Compound; Symmetry; System; Theory; Remark; Result
titanium-doped ZrO₂ in the polar Pca2_1 phase, Ti on 12.5% of cation sites; -; (001) thin film, in-plane biaxial strain -2%, one Zr₂₈Ti₄O₆₄ quasirandom supercell, homogeneous ferroelectric switching with the path passing through the tetragonal polymorph; r2SCAN+rVV10; -; "VTS per cation 32.50 Å^3; calculated VBM–CBM gap (at the transition state) 3.46 eV"
2H-MoS2; P63/mmc; C on S's site next to W on Mo's site, 2H polytype, at the measured lattice, charge 0, atom: Mo with 1 C at 2.02 Å and 5 S at 2.41 to 2.44 Å, 2.0 Å from the defect; PBEsol ΔSCF on r2SCAN geometries; such values missed their lab check, which had only other elements; ΔBE(Mo 3d) vs. defect-free bulk -0.17 eV
OH-terminated amorphous SiO₂ (4.1 OH nm⁻²); -; "reaction O-H* + Si2Cl6 → O-SiCl3* + SiHCl3 (first ligand exchange; SiCl3 = trichlorosilyl), cell area 1.45 nm²"; transition-state theory on HSE06-D3(BJ)//r2SCAN+rVV10 with a ωB97M-V cluster correction; "r2SCAN+rVV10 missed its lab check on barriers; a lower path may exist; one patch of a glass that a learned potential made"; "log10 of the first-order rate constant in s⁻¹ for barrier crossing from the adsorbed state at 300 °C -2.4; log10 of the first-order rate constant in s⁻¹ for barrier crossing from the adsorbed state at 400 °C -0.4"
Zn; No. 194; (112̄0)-oriented surface, Zn, 2.40 Å below the outermost atom, one surface of a 15.7 Å, 1×1 relaxed slab cut across a 1.30 Å interlayer gap; r²SCAN; may depend on the slab's thickness; "z − z_bulk (z along the outward surface normal) -0.03 Å; lateral displacement from the bulk site, lower of 2 distinct values 0.23 Å; lateral relaxation from the bulk lattice site (higher of 2 distinct values) 0.27 Å; Bader effective charge Q -0.01 e; nearest-neighbor Zn–Zn bond length, minimum of 2 distinct values 2.542 Å; shortest Zn-Zn distance, higher of its 2 distinct values 2.553 Å"
bare MgO(100); -; ordered monolayer of the thiol C6H6S (R-SH → RS* + H*, R = phenyl, H* on a surface anion), 4.55 molecules per nm², 2 per cell; BEEF-vdW on rev-vdW-DF2 geometries; "this kind of calculation missed its lab check; such changes were mostly too negative; protons moved, so the layer isn't quite the equation's product"; work function shift relative to the uncoated surface, from the vacuum potential step in the absence of band bending 0.57 eV
Mo₅Si₃ grown by thermal ALD on Si-terminated Mo₅Si₃(110) with the pulse sequence MoH2Cp2 → SiH₃N(CH₃)₂; -; doses: 10 Pa for 2 s then 100 Pa for 10 s, with 5 s purges; a mean-field microkinetic model on r2SCAN+rVV10//rev-vdW-DF2 (worse than guessing on published processes); "this model missed its lab check; the model has no sink for the precursor's carbon, so any that stays limits growth; no growth of Mo5Si3, with solid C favoured; that may be false, as this functional puts deposition too far uphill"; "net Mo atom uptake per ALD cycle at 100 °C 0.00 atoms/nm²; net Si atom uptake per ALD cycle at 100 °C 0.00 atoms/nm²; net Mo atom uptake per ALD cycle at 300 °C 0.00 atoms/nm²; net Si atom uptake per ALD cycle at 300 °C 0.00 atoms/nm²"
anatase TiO₂ co-doped with 1 Sc and 1 V on Ti sites per 16 formula units; -; most stable configuration found, fully relaxed cell; HSE06 on r2SCAN+rVV10 geometries; "the same calculation in r2SCAN+rVV10 missed its lab check; these methods wrongly put other TiO2 phases below rutile"; relative energy (rutile = 0) -79.8 meV per formula unit
hexagonal GaN; -; Mn–Be complex (MnGa–BeGa), charge +1, spin 1, about Cs symmetry, nucleus: Mn with 4 N at 1.72 to 1.84 Å, part of the defect and with the most spin; PBEsol on HSE06 geometries; "transition-metal guests' couplings missed their lab check; the orbital term is left out, and may be large"; "isotropic ⁵⁵Mn HFC a_iso -85.0 MHz; axial hyperfine constant b(⁵⁵Mn) (A∥ = A_iso + 2b) -25.1 MHz"
a shorted capacitor of polar (Pca21) Hf0.5Zr0.5O2 (001) between Mo(110) electrodes; -; 8 cation planes thick, ordered alloy, bcc Mo strained to fit the film, abrupt single-domain model, polarization counted from cubic fluorite, with Zr in place of all the outermost cations at its top interface, polarized toward the top interface, at the interface that the polarization points toward; r2SCAN+rVV10; not checked against measurements; "interplanar distance from the film's interfacial cation layer to the nearest electrode plane 2.57 Å; buckling of the interfacial electrode plane 0.40 Å; areal charge density σ of the nearer electrode half from Bader analysis -0.28 e/nm²; average net charge on the film's outermost oxygen atoms from Bader analysis -1.27 e; signed distance from the film's outermost cation plane to its outermost oxygen atom (outward positive) 0.94 Å"
La on Ti's site in a stack of monoclinic HfO2(010) between TiN(001) electrodes with 7.5 more O per nm²; -; in the electrode's outer plane at interface 1, at a site bonded to 5 N + 1 O, 9.4×10¹³ per cm²; GGA-PBEsol; one site in one model; charge state of the La atom by Bader charge partitioning 1.89 e
bare GaSb(110); -; etch step HF(g) → F (on 1 Ga) + H (on 1 Sb) (HF splitting its H-F bond, starting over Ga and Sb), 1.58 nm² cell; transition-state theory on HSE06-D3(BJ)//r2SCAN+rVV10; not checked against measurements; "log₁₀ of the barrier-crossing rate (s⁻¹ per free site) from the gas phase at 25 °C and 1 Torr 0.8; log₁₀ of the barrier-crossing rate (s⁻¹ per free site) from the gas phase at 250 °C and 1 Torr 1.7; log₁₀ of the barrier-crossing rate (s⁻¹ per free site) from the gas phase at 600 °C and 1 Torr 2.3; base-10 logarithm of the first-order rate constant in s⁻¹ for reaction of the adsorbed reactant at 25 °C 3.8; base-10 logarithm of the first-order rate constant in s⁻¹ for reaction of the adsorbed reactant at 250 °C 7.4; base-10 logarithm of the first-order rate constant in s⁻¹ for reaction of the adsorbed reactant at 600 °C 9.3"
Si–N bond cleavage in the silicon nitride cluster model Si(NHSiH₃)(OH)₂-NHSiH₃ by F⁻ with NH₄⁺ in aqueous solution; -; reactants plus 3 explicit H2O, preformed etchant complex conc. 1 M, associative mechanism; LC-ωPBE-D3(BJ)/SMD//B3LYP-D4; this method missed its lab check; relative free energy of the product complex (PC) at 25 °C, with the sum of the isolated reactants set to zero -1.6 kJ mol⁻¹
reaction Ru(dmpd)2* + O* → Ru(dmpd)* + CH3C(CH2)CHC(CH3)CH2O* on Ru(0001); -; dmpd: 2,4-dimethylpentadienyl; harmonic transition-state theory on optB88-vdW//rev-vdW-DF2; "the same calculation in rev-vdW-DF2 missed its lab check on barriers; the path may rise further; only an estimate, as no saddle converged"; "log10 of the forward rate coefficient in s⁻¹ per surface site at 200 °C, for unit coverages of the reactants 9.6; log10 of the forward rate coefficient in s⁻¹ per surface site at 300 °C, for unit coverages of the reactants 9.9; log10 of the forward rate coefficient in s⁻¹ per surface site at 400 °C, for unit coverages of the reactants 10.1; log10 kb (s⁻¹ per site, unit coverages) at 300 °C -4.1"
the reaction HCOOH* → CHOH* + O* on Ir(211) precovered with 1.6 hfac per nm²; -; 1.82 nm² cell, hfac: hexafluoroacetylacetonate; r2SCAN+rVV10//rev-vdW-DF2; not checked against measurements; ΔE_rxn (species adsorbed separately) -0.09 eV
Ga-doped, O-deficient tetragonal Hf₀.₇₅Zr₀.₂₅O₂ (P42/nmc) with Ga on 12.5% of cation sites and compensating vacancies on 3.12% of O sites; -; 0 GPa, Hf₂₁Zr₇Ga₄O₆₂ quasirandom supercell, single configuration; r2SCAN+rVV10; the tetragonal cell is distorted, and is tetragonal only on average; "ECN(O) 3.2; mean bond distance of O to its bonded neighbours 2.103 Å"
amorphous Ga-Zn-O with Ga:Zn = 5:1; -; O atom (neighbours Ga at 1.86 Å (which has 4 O), Ga at 1.92 Å (5 O), Zn at 2.09 Å (5 O), Ga at 2.20 Å (6 O)), defect-free, melt-quenched sample 3, broadened by 1 eV, energy scale aligned to the experimental peak of ZnO; r2SCAN with half a core hole; "not checked against measurements; a learned potential made the glass"; "O K-edge σ_abs at peak 1 of 4 1.20 Mb; O K-edge XAS intensity at the top of peak 2 of 4 (as a cross section) 0.96 Mb; peak absorption cross section σ_peak at the oxygen K edge (3rd peak out of 4) 1.00 Mb; O K-edge absorption cross section at the 4th of 4 peaks 0.49 Mb"